Relaxed structures from a DFT study of these cases:
- an S vacancy with added H near the interface of amorphous HfO2 on monolayer WS2
- an S vacancy near the interface of amorphous HfO2 on monolayer WS2

They can include metastable forms and reference structures, such as a clean host or a free molecule. Learned potentials proposed many of the starting structures, and made any amorphous part.

A periodic cell (H9Hf46O96S31W16, charge -2, net moment 1 μB), relaxed in r2SCAN+rVV10:
198
Lattice="12.6808 0 0 0 10.9819 0 0 0 19.6542" pbc="T T T"
S 4.449 1.435 1.44
S 1.279 1.414 1.498
S 7.617 1.427 1.496
S 2.874 4.158 1.512
S 6.087 4.194 1.46
S 9.251 4.162 1.526
S 12.416 4.151 1.534
S 1.302 6.901 1.505
S 4.447 6.92 1.517
S 7.639 6.937 1.5
S 10.82 6.905 1.499
S 2.87 9.633 1.451
S 6.047 9.684 1.511
S 9.223 9.698 1.527
S 12.401 9.674 1.498
S 10.813 1.439 1.552
W 2.905 0.463 2.981
W 4.541 3.262 3.01
W 10.825 8.742 3.05
W 5.966 0.529 3.056
W 9.2 0.537 3.081
W 12.403 0.502 3.085
W 1.328 3.22 3.091
W 7.62 3.279 3.052
W 10.825 3.266 3.11
W 2.888 5.977 3.074
W 6.058 5.998 3.056
W 9.223 6.008 3.065
W 12.409 5.997 3.078
W 1.315 8.737 3.052
W 4.449 8.761 3.051
W 7.612 8.764 3.066
H 4.728 1.755 4.034
S 1.382 1.37 4.613
S 7.55 1.44 4.63
S 2.965 4.113 4.632
S 6.053 4.165 4.631
S 9.205 4.182 4.639
S 1.324 6.913 4.638
S 4.474 6.923 4.612
S 7.627 6.933 4.619
S 10.803 6.916 4.616
S 9.216 9.649 4.587
S 12.416 9.634 4.607
S 2.912 9.7 4.625
S 5.998 9.711 4.647
S 10.789 1.42 4.67
S 12.434 4.174 4.651
H 8.966 10.121 6.669
H 11.38 7.433 6.831
H 8.966 3.392 7.148
O 2.506 2.048 7.273
O 11.909 10.671 7.317
O 12.041 2.583 7.401
H 6.289 5.427 7.391
O 12.168 7.508 7.39
O 9.149 10.75 7.381
Hf 10.707 1.194 7.513
O 1.584 4.754 7.643
O 6.69 6.29 7.584
O 3.646 6.603 7.657
O 5.329 3.86 7.816
O 8.913 2.824 7.939
O 4.305 9.773 7.855
O 1.907 9.76 8.007
Hf 3.099 0.507 8.332
O 5.17 1.079 8.278
Hf 3.591 4.71 8.265
Hf 1.042 2.844 8.365
O 11.014 4.976 8.379
Hf 12.653 9.279 8.427
O 7.56 8.952 8.507
Hf 0.103 5.814 8.58
Hf 6.592 2.581 8.663
Hf 3.257 8.199 8.662
Hf 5.98 10.193 8.859
O 1.305 7.487 9.104
O 7.495 0.662 9.269
O 1.048 1.101 9.324
Hf 7.195 7.018 9.282
O 10.434 0.731 9.437
O 9.111 6.419 9.445
O 10.707 8.837 9.444
Hf 9.099 10.047 9.412
O 2.99 3.193 9.609
O 7.464 4.407 9.587
Hf 9.598 4.386 9.625
O 5.294 8.062 9.605
O 0.61 4.25 9.945
O 3.693 5.554 10.164
O 3.174 0.175 10.343
O 0.449 9.685 10.39
O 5.951 2.527 10.537
O 12.176 6.534 10.464
O 11.12 3.186 10.602
O 3.062 8.282 10.801
O 5.793 10.553 10.798
O 8.438 8.524 10.876
O 8.556 2.644 11.022
Hf 10.207 7.342 10.963
O 6.504 6.217 11.13
Hf 1.173 0.512 11.213
Hf 0.88 7.913 11.204
Hf 10.307 1.555 11.322
Hf 4.618 6.946 11.327
O 8.874 10.914 11.333
Hf 7.102 1.055 11.442
Hf 2.92 4.007 11.447
O 10.246 5.327 11.406
Hf 6.839 4.151 11.575
Hf 12.19 4.67 11.653
Hf 4.039 10.167 11.873
O 1.506 5.461 11.986
O 1.789 2.3 12.113
O 12.041 0.754 12.211
O 11.637 8.249 12.155
O 4.871 4.263 12.284
O 5.25 8.59 12.507
O 2.083 10.24 12.519
Hf 8.258 9.286 12.784
O 9.283 7.383 13.015
O 4.55 0.607 13.075
O 6.857 2.43 13.058
O 8.199 4.67 13.052
O 1.515 7.889 13.066
O 3.759 6.553 13.171
O 7.143 10.873 13.207
O 9.807 1.694 13.31
O 12.311 3.583 13.388
O 9.954 9.824 13.541
O 2.781 4.034 13.695
O 12.197 6.155 13.683
Hf 1.793 6.078 14.021
Hf 11.059 7.938 14.092
Hf 11.18 0.363 14.157
Hf 1.333 2.599 14.161
O 6.031 5.954 14.201
Hf 8.538 3.011 14.308
Hf 8.065 6.28 14.415
Hf 5.04 7.752 14.36
O 7.199 8.309 14.419
Hf 1.615 9.453 14.413
Hf 5.907 0.884 14.48
Hf 4.642 4.476 14.463
O 12.257 9.588 14.569
O 1.722 0.547 14.686
O 3.568 9.095 14.864
O 4.79 2.505 15.137
Hf 11.571 4.78 15.2
O 10.006 6.166 15.159
O 0.949 4.568 15.349
O 12.445 1.764 15.359
O 1.368 7.537 15.409
O 10.194 3.269 15.476
O 7.818 4.527 15.526
O 3.444 5.83 15.499
O 7.534 1.785 15.567
O 5.717 10.285 15.688
O 10.188 0.536 15.826
O 9.936 8.702 15.896
O 2.27 2.602 16.123
O 11.994 6.549 16.443
O 5.256 7.786 16.381
O 7.869 6.92 16.494
O 5.304 4.509 16.595
Hf 7.096 8.875 16.634
Hf 1.293 0.727 16.736
O 1.654 9.677 16.665
Hf 3.916 9.517 16.876
Hf 11.228 2.089 17.06
Hf 4.243 2.474 17.11
Hf 10.179 7.112 17.143
O 11.834 4.09 17.178
O 8.09 10.519 17.156
O 3.356 0.538 17.3
Hf 1.238 3.992 17.321
Hf 0.839 7.735 17.283
O 12.082 0.123 17.41
Hf 7.221 5.062 17.357
Hf 10.266 10.184 17.384
Hf 7.748 1.54 17.549
Hf 3.823 5.999 17.477
O 3.071 7.918 17.806
O 5.804 1.591 17.911
O 1.639 5.931 17.864
O 0.55 2.216 18.016
O 3.262 4.012 18.049
O 11.607 8.471 17.95
O 7.876 3.426 18.13
O 9.762 1.25 18.206
O 5.665 9.391 18.159
O 9.172 5.663 18.252
O 8.95 8.513 18.27
O 5.691 6.063 18.515
H 5.861 10.155 18.718
H 9.528 4.931 18.77
H 5.826 6.679 19.247
H 8.828 8.382 19.218

A periodic cell (H9Hf46O96S31W16, charge -2, net moment 1 μB), relaxed in r2SCAN+rVV10:
198
Lattice="12.6808 0 0 0 10.9819 0 0 0 19.6542" pbc="T T T"
S 4.496 1.436 1.443
S 7.728 1.434 1.418
S 10.879 1.449 1.529
S 1.319 1.45 1.492
S 2.923 4.172 1.529
S 6.081 4.164 1.489
S 9.292 4.172 1.503
S 12.455 4.182 1.512
S 1.365 6.928 1.512
S 4.495 6.938 1.541
S 7.671 6.91 1.486
S 10.871 6.915 1.484
S 2.942 9.684 1.487
S 6.103 9.665 1.482
S 9.289 9.687 1.495
S 12.473 9.686 1.488
W 6.138 0.57 2.948
W 9.259 0.539 3.046
W 2.905 0.577 3.033
W 7.685 3.231 3.023
W 9.266 6.014 3.048
W 7.675 8.751 3.031
W 10.885 8.753 3.031
W 12.454 0.519 3.08
W 4.509 3.2 3.058
W 1.341 3.252 3.088
W 10.866 3.284 3.086
W 2.934 5.998 3.09
W 6.096 5.987 3.064
W 12.455 6.017 3.069
W 1.373 8.767 3.06
W 4.526 8.793 3.065
H 4.051 1.576 4.064
S 1.355 1.428 4.646
S 7.614 1.44 4.611
S 10.823 1.431 4.644
S 6.092 4.113 4.618
S 9.241 4.182 4.613
S 12.45 4.2 4.646
S 1.364 6.936 4.642
S 4.533 6.941 4.624
S 7.674 6.931 4.61
S 10.844 6.93 4.599
S 12.463 9.65 4.604
S 2.961 9.741 4.623
S 9.271 9.65 4.558
S 6.099 9.772 4.589
S 2.973 4.134 4.656
H 8.96 10.113 6.656
H 11.375 7.432 6.817
H 8.95 3.386 7.139
O 2.497 2.049 7.273
O 11.891 10.667 7.308
O 12.027 2.577 7.397
H 6.277 5.426 7.374
O 12.158 7.505 7.383
O 9.133 10.743 7.368
Hf 10.69 1.191 7.504
O 1.568 4.749 7.638
O 6.678 6.287 7.572
O 3.63 6.598 7.65
O 5.314 3.856 7.811
O 4.292 9.768 7.847
O 8.899 2.82 7.931
O 1.893 9.756 7.999
Hf 3.086 0.502 8.327
O 5.156 1.074 8.272
Hf 3.575 4.703 8.26
Hf 1.026 2.841 8.364
O 10.999 4.974 8.371
Hf 12.639 9.277 8.419
O 7.546 8.946 8.5
Hf 0.088 5.811 8.575
Hf 6.577 2.577 8.655
Hf 3.243 8.194 8.655
Hf 5.966 10.187 8.852
O 1.291 7.484 9.099
O 7.481 0.656 9.26
O 1.032 1.095 9.318
Hf 7.18 7.011 9.273
O 10.418 0.729 9.426
O 9.097 6.415 9.438
O 10.693 8.834 9.436
Hf 9.084 10.042 9.403
O 2.973 3.189 9.607
O 7.45 4.404 9.58
Hf 9.584 4.383 9.617
O 5.28 8.056 9.597
O 0.591 4.246 9.938
O 3.679 5.549 10.159
O 3.16 0.171 10.337
O 0.434 9.682 10.382
O 5.937 2.523 10.53
O 12.162 6.53 10.459
O 11.104 3.182 10.595
O 3.048 8.279 10.793
O 5.778 10.548 10.791
O 8.424 8.519 10.869
O 8.54 2.639 11.014
Hf 10.192 7.338 10.956
O 6.489 6.211 11.123
Hf 1.158 0.508 11.207
Hf 0.865 7.91 11.197
Hf 10.292 1.55 11.315
Hf 4.604 6.943 11.319
O 8.859 10.909 11.324
Hf 7.088 1.05 11.435
Hf 2.908 4.002 11.444
O 10.23 5.323 11.399
Hf 6.826 4.146 11.569
Hf 12.174 4.666 11.648
Hf 4.025 10.163 11.867
O 1.491 5.452 11.981
O 1.775 2.295 12.107
O 11.621 8.245 12.149
O 12.026 0.749 12.204
O 4.859 4.254 12.28
O 5.235 8.585 12.501
O 2.067 10.234 12.512
Hf 8.242 9.279 12.777
O 8.184 4.663 13.046
O 9.267 7.378 13.008
O 4.534 0.602 13.069
O 6.843 2.423 13.052
O 1.5 7.883 13.059
O 3.743 6.547 13.161
O 7.127 10.867 13.2
O 9.791 1.688 13.303
O 12.296 3.578 13.382
O 9.938 9.819 13.534
O 2.767 4.028 13.692
O 12.181 6.149 13.675
Hf 1.779 6.072 14.014
Hf 11.164 0.357 14.15
Hf 11.043 7.933 14.085
Hf 1.318 2.594 14.156
O 6.015 5.946 14.194
Hf 8.522 3.004 14.304
Hf 8.048 6.273 14.408
Hf 5.024 7.744 14.353
O 7.183 8.303 14.412
Hf 1.6 9.447 14.406
Hf 5.893 0.878 14.474
Hf 4.629 4.468 14.459
O 12.241 9.583 14.562
O 1.707 0.541 14.679
O 3.552 9.089 14.856
O 4.775 2.497 15.135
Hf 11.556 4.775 15.193
O 9.99 6.16 15.153
O 0.934 4.563 15.343
O 12.43 1.758 15.353
O 1.352 7.531 15.403
O 10.178 3.263 15.469
O 7.801 4.52 15.52
O 3.431 5.827 15.491
O 7.517 1.779 15.564
O 5.701 10.279 15.682
O 10.173 0.53 15.819
O 9.92 8.696 15.889
O 2.254 2.596 16.118
O 11.978 6.545 16.435
O 5.239 7.779 16.374
O 7.851 6.912 16.486
O 5.287 4.503 16.589
Hf 7.08 8.868 16.628
Hf 1.278 0.721 16.729
O 1.638 9.671 16.658
Hf 3.9 9.511 16.869
Hf 11.212 2.083 17.053
Hf 4.227 2.468 17.108
Hf 10.162 7.106 17.135
O 8.074 10.514 17.149
O 11.818 4.084 17.171
O 3.341 0.531 17.293
Hf 1.221 3.986 17.316
Hf 0.822 7.73 17.276
O 12.067 0.117 17.403
Hf 7.205 5.057 17.353
Hf 10.249 10.178 17.378
Hf 7.733 1.534 17.548
Hf 3.806 5.994 17.469
O 3.055 7.912 17.801
O 5.789 1.589 17.914
O 1.621 5.926 17.858
O 11.588 8.466 17.945
O 0.533 2.209 18.012
O 3.244 4.007 18.044
O 7.863 3.421 18.123
O 5.648 9.382 18.15
O 9.748 1.243 18.199
O 9.157 5.658 18.243
O 8.926 8.505 18.258
O 5.671 6.051 18.513
H 5.846 10.136 18.721
H 9.514 4.927 18.763
H 8.804 8.374 19.207
H 5.802 6.661 19.25

A periodic cell (H9Hf46O96S31W16, charge -1), relaxed in r2SCAN+rVV10:
198
Lattice="12.6808 0 0 0 10.9819 0 0 0 19.6542" pbc="T T T"
S 4.357 1.393 1.418
S 6.006 4.15 1.439
S 1.223 1.357 1.53
S 7.507 1.362 1.521
S 2.754 4.129 1.483
S 9.16 4.112 1.534
S 12.318 4.107 1.541
S 1.2 6.877 1.506
S 4.356 6.867 1.486
S 7.564 6.898 1.5
S 10.73 6.868 1.512
S 2.775 9.617 1.464
S 5.974 9.64 1.503
S 12.311 9.64 1.518
S 10.727 1.39 1.571
S 9.137 9.655 1.551
W 2.9 0.397 3.024
W 4.415 3.244 2.964
W 5.965 5.957 3.035
W 4.374 8.698 3.037
W 5.799 0.424 3.053
W 9.109 0.488 3.1
W 12.322 0.459 3.107
W 1.247 3.196 3.094
W 7.518 3.231 3.053
W 10.733 3.219 3.123
W 2.794 5.944 3.057
W 9.132 5.962 3.072
W 12.319 5.955 3.083
W 1.227 8.704 3.069
W 7.522 8.717 3.076
W 10.738 8.698 3.072
H 4.473 1.812 4.045
S 1.319 1.331 4.613
S 7.412 1.377 4.61
S 2.872 4.092 4.615
S 5.937 4.122 4.599
S 9.103 4.133 4.646
S 1.239 6.869 4.637
S 4.386 6.867 4.6
S 7.529 6.877 4.618
S 10.714 6.866 4.631
S 2.853 9.623 4.64
S 9.122 9.603 4.609
S 12.329 9.595 4.631
S 10.702 1.379 4.685
S 12.345 4.134 4.659
S 5.888 9.636 4.655
H 8.986 10.127 6.689
H 11.316 7.441 6.932
O 2.523 2.047 7.248
H 9.007 3.406 7.16
O 11.932 10.679 7.307
O 12.074 2.586 7.368
H 6.312 5.432 7.43
O 12.165 7.518 7.389
O 9.176 10.771 7.383
Hf 10.736 1.204 7.542
O 1.618 4.768 7.632
O 6.72 6.301 7.585
O 3.671 6.622 7.657
O 5.356 3.878 7.813
O 4.332 9.792 7.845
O 8.948 2.825 7.94
O 1.931 9.778 7.994
Hf 3.124 0.524 8.333
O 5.196 1.095 8.276
Hf 3.621 4.729 8.283
Hf 1.068 2.857 8.35
O 11.037 4.988 8.366
Hf 12.677 9.29 8.427
O 7.586 8.97 8.501
Hf 0.129 5.824 8.58
Hf 6.618 2.594 8.671
Hf 3.281 8.221 8.658
Hf 6.003 10.207 8.866
O 1.326 7.507 9.087
O 7.522 0.677 9.271
O 1.073 1.119 9.318
Hf 7.226 7.036 9.286
O 9.14 6.433 9.444
O 10.732 8.848 9.439
Hf 9.124 10.057 9.421
O 10.474 0.731 9.452
O 3.01 3.202 9.603
O 7.495 4.417 9.585
Hf 9.628 4.4 9.627
O 5.322 8.085 9.602
O 0.622 4.261 9.924
O 3.732 5.557 10.174
O 3.198 0.186 10.341
O 0.474 9.702 10.383
O 5.976 2.543 10.54
O 12.21 6.546 10.464
O 11.147 3.194 10.598
O 3.085 8.293 10.791
O 5.817 10.569 10.801
O 8.465 8.536 10.873
O 8.583 2.657 11.026
Hf 10.238 7.352 10.963
O 6.529 6.231 11.128
Hf 1.198 0.528 11.208
Hf 0.908 7.932 11.199
Hf 10.336 1.569 11.332
Hf 4.646 6.969 11.324
O 8.901 10.927 11.336
Hf 7.13 1.069 11.445
O 10.279 5.338 11.403
Hf 2.968 4.005 11.456
Hf 6.873 4.166 11.577
Hf 12.225 4.677 11.65
Hf 4.065 10.188 11.879
O 1.544 5.448 11.982
O 1.822 2.309 12.112
O 12.072 0.767 12.216
O 11.667 8.264 12.152
O 4.911 4.264 12.297
O 5.272 8.606 12.509
O 2.104 10.249 12.514
Hf 8.291 9.3 12.783
O 9.314 7.397 13.013
O 4.574 0.634 13.071
O 6.891 2.443 13.061
O 8.231 4.686 13.054
O 1.546 7.894 13.058
O 3.793 6.56 13.168
O 7.169 10.883 13.204
O 9.839 1.705 13.318
O 12.342 3.59 13.387
O 9.987 9.837 13.544
O 2.819 4.038 13.7
O 12.23 6.162 13.675
Hf 1.828 6.083 14.014
Hf 11.094 7.947 14.087
Hf 11.213 0.372 14.159
Hf 1.367 2.607 14.16
O 6.064 5.966 14.212
Hf 8.573 3.028 14.306
Hf 8.098 6.295 14.416
Hf 5.071 7.762 14.359
O 7.23 8.324 14.419
Hf 1.645 9.46 14.406
Hf 5.938 0.902 14.473
Hf 4.678 4.484 14.466
O 12.288 9.597 14.573
O 1.756 0.555 14.687
O 3.598 9.108 14.856
O 4.828 2.519 15.15
Hf 11.606 4.79 15.195
O 10.038 6.179 15.158
O 0.983 4.575 15.346
O 12.481 1.773 15.365
O 1.408 7.543 15.403
O 10.226 3.281 15.482
O 7.855 4.541 15.532
O 3.479 5.84 15.501
O 7.565 1.801 15.563
O 5.751 10.3 15.677
O 10.221 0.549 15.83
O 9.969 8.717 15.899
O 2.309 2.61 16.126
O 12.029 6.562 16.433
O 5.287 7.806 16.387
O 7.901 6.942 16.499
O 5.337 4.52 16.612
Hf 7.124 8.9 16.617
Hf 1.326 0.736 16.736
O 1.685 9.685 16.663
Hf 3.941 9.525 16.867
Hf 11.263 2.104 17.06
Hf 4.278 2.478 17.117
Hf 10.213 7.122 17.138
O 11.871 4.103 17.18
O 8.121 10.534 17.172
O 3.387 0.546 17.308
Hf 1.274 4.001 17.316
Hf 0.872 7.743 17.274
O 12.114 0.137 17.423
Hf 7.249 5.081 17.354
Hf 10.301 10.193 17.378
Hf 7.787 1.563 17.537
Hf 3.855 6.009 17.475
O 3.108 7.931 17.818
O 5.84 1.577 17.925
O 1.675 5.94 17.869
O 0.589 2.229 18.024
O 11.648 8.476 17.953
O 3.3 4.018 18.062
O 9.79 1.281 18.21
O 7.876 3.445 18.155
O 5.694 9.459 18.151
O 9.21 5.668 18.251
O 9.002 8.525 18.279
O 5.724 6.099 18.523
H 5.88 10.32 18.554
H 9.577 4.905 18.713
H 5.889 6.813 19.15
H 8.893 8.396 19.227

A periodic cell (H9Hf46O96S31W16, charge -1), relaxed in r2SCAN+rVV10:
198
Lattice="12.6808 0 0 0 10.9819 0 0 0 19.6542" pbc="T T T"
S 4.505 1.391 1.418
S 7.707 1.398 1.437
S 1.327 1.39 1.488
S 10.87 1.4 1.532
S 6.039 4.112 1.503
S 9.26 4.125 1.507
S 2.914 4.161 1.508
S 12.422 4.154 1.498
S 1.358 6.901 1.517
S 4.482 6.903 1.548
S 7.661 6.866 1.492
S 10.853 6.879 1.49
S 6.097 9.596 1.482
S 9.28 9.642 1.506
S 12.468 9.647 1.5
S 2.939 9.684 1.513
W 6.12 0.474 2.969
W 2.929 0.629 3.039
W 4.382 3.14 3.039
W 7.655 3.189 3.035
W 7.668 8.704 3.049
W 10.875 8.714 3.042
W 9.25 0.49 3.055
W 12.456 0.482 3.087
W 1.322 3.235 3.066
W 10.847 3.239 3.083
W 2.921 5.963 3.101
W 6.079 5.955 3.064
W 9.248 5.967 3.052
W 12.443 5.981 3.067
W 1.364 8.734 3.067
W 4.529 8.753 3.077
H 4.838 1.22 4.017
S 1.368 1.435 4.647
S 7.62 1.384 4.607
S 10.825 1.392 4.639
S 6.016 4.06 4.583
S 9.222 4.135 4.618
S 12.43 4.164 4.638
S 1.35 6.901 4.649
S 4.522 6.901 4.638
S 7.666 6.877 4.62
S 10.832 6.884 4.602
S 9.267 9.608 4.575
S 12.459 9.615 4.616
S 2.956 9.748 4.606
S 6.102 9.687 4.62
S 2.915 4.08 4.667
H 8.973 10.114 6.676
H 11.293 7.438 6.917
H 8.973 3.404 7.152
O 2.485 2.046 7.257
O 11.887 10.668 7.295
O 12.034 2.583 7.371
H 6.27 5.431 7.408
O 12.134 7.513 7.386
O 9.131 10.769 7.367
Hf 10.697 1.198 7.532
O 1.573 4.761 7.632
O 6.68 6.299 7.566
O 3.627 6.614 7.642
O 5.311 3.874 7.802
O 4.292 9.781 7.84
O 8.908 2.821 7.929
O 1.892 9.768 7.989
Hf 3.084 0.513 8.329
O 5.154 1.087 8.264
Hf 3.576 4.723 8.273
Hf 1.025 2.851 8.358
O 10.998 4.982 8.365
Hf 12.638 9.286 8.423
O 7.546 8.962 8.494
Hf 0.088 5.819 8.579
Hf 6.573 2.59 8.66
Hf 3.243 8.208 8.655
Hf 5.964 10.201 8.854
O 1.287 7.5 9.088
O 7.481 0.673 9.259
O 1.025 1.107 9.314
Hf 7.18 7.027 9.273
O 10.434 0.729 9.44
O 9.096 6.428 9.436
O 10.689 8.844 9.431
Hf 9.081 10.053 9.411
O 2.97 3.198 9.6
O 7.45 4.414 9.574
Hf 9.584 4.396 9.621
O 5.279 8.072 9.595
O 0.588 4.257 9.932
O 3.679 5.561 10.161
O 3.155 0.181 10.335
O 0.432 9.694 10.38
O 5.931 2.539 10.529
O 12.163 6.542 10.459
O 11.105 3.192 10.593
O 3.045 8.288 10.792
O 5.774 10.565 10.79
O 8.422 8.534 10.866
O 8.54 2.655 11.015
Hf 10.191 7.35 10.956
O 6.488 6.226 11.119
Hf 1.153 0.521 11.206
Hf 0.865 7.923 11.197
Hf 10.292 1.566 11.324
Hf 4.603 6.957 11.325
O 8.858 10.925 11.325
Hf 7.086 1.066 11.434
Hf 2.909 4.008 11.446
O 10.231 5.335 11.398
Hf 6.825 4.162 11.567
Hf 12.175 4.676 11.649
Hf 4.022 10.178 11.867
O 1.494 5.459 11.979
O 1.773 2.307 12.105
O 11.621 8.26 12.146
O 12.026 0.761 12.21
O 4.859 4.275 12.281
O 5.235 8.6 12.501
O 2.063 10.245 12.51
Hf 8.243 9.296 12.776
O 6.841 2.441 13.048
O 8.181 4.683 13.045
O 9.266 7.393 13.007
O 4.528 0.623 13.063
O 1.497 7.893 13.058
O 3.746 6.564 13.171
O 7.125 10.882 13.195
O 9.792 1.702 13.308
O 12.293 3.587 13.383
O 9.938 9.834 13.536
O 2.769 4.037 13.69
O 12.18 6.159 13.672
Hf 1.779 6.082 14.012
Hf 11.045 7.946 14.081
Hf 11.165 0.369 14.153
Hf 1.319 2.604 14.155
O 6.014 5.966 14.206
Hf 8.524 3.024 14.297
Hf 8.048 6.29 14.409
Hf 5.029 7.767 14.356
O 7.186 8.321 14.415
Hf 1.597 9.459 14.403
Hf 5.888 0.894 14.465
Hf 4.629 4.484 14.458
O 12.24 9.595 14.567
O 1.707 0.552 14.681
O 3.549 9.101 14.855
O 4.779 2.515 15.137
Hf 11.555 4.786 15.191
O 9.989 6.175 15.152
O 0.933 4.572 15.34
O 12.433 1.77 15.359
O 1.356 7.541 15.402
O 10.176 3.277 15.475
O 7.803 4.535 15.523
O 3.424 5.827 15.498
O 7.517 1.796 15.551
O 5.702 10.29 15.666
O 10.172 0.546 15.825
O 9.92 8.714 15.892
O 2.26 2.607 16.119
O 11.979 6.556 16.434
O 5.238 7.798 16.386
O 7.849 6.932 16.491
O 5.287 4.515 16.602
Hf 7.077 8.893 16.619
Hf 1.278 0.733 16.73
O 1.636 9.682 16.661
Hf 3.891 9.52 16.866
Hf 11.215 2.098 17.055
Hf 4.231 2.476 17.106
Hf 10.162 7.119 17.131
O 11.821 4.097 17.174
O 8.073 10.531 17.161
O 3.341 0.544 17.301
Hf 1.224 3.997 17.31
Hf 7.201 5.074 17.349
Hf 0.821 7.739 17.272
O 12.066 0.132 17.415
Hf 10.251 10.19 17.375
Hf 7.743 1.559 17.525
Hf 3.804 6.003 17.469
O 3.057 7.923 17.814
O 5.796 1.579 17.913
O 1.623 5.934 17.866
O 0.542 2.224 18.022
O 11.591 8.475 17.951
O 7.843 3.44 18.141
O 3.247 4.011 18.057
O 5.641 9.459 18.146
O 9.745 1.271 18.206
O 9.162 5.667 18.245
O 8.932 8.517 18.263
O 5.67 6.075 18.524
H 5.827 10.318 18.554
H 9.53 4.903 18.705
H 5.822 6.763 19.184
H 8.815 8.375 19.209
